Calculated properties

crystal & symmetry & theory & mean interband ε2 from 800 to 2500 nm \\
\hline
Mg4Pd5Ag & P4/mmm & r²SCAN & 20 \\
Ca2Zn4Ge3Si & P-4m2, No. 115 & r²SCAN & 14 \\
LaIrGe3 & I4mm & r²SCAN & 24 \\
AgAu7Ga2 & I4/mmm & r²SCAN & 39 \\